Simulation summary

According to r²SCAN on HSE06 geometries, Cu on Ga's site in wurtzite GaN [P63mc] (charge +1, spin 3/2, about C3v symmetry, nucleus: Ga with 4 N at 1.93 to 1.98 Å, 3.2 Å from the atom with the most spin, mean of 3 alike) (remark: the isotropic part lacks core polarization; in a test radical the isotropic part was over 25% off the all-electron value) has an isotropic ⁶⁹Ga hyperfine coupling a of -22.0 MHz and an axial ⁶⁹Ga hyperfine coupling b (A∥ = a + 2b) of 1.13 MHz.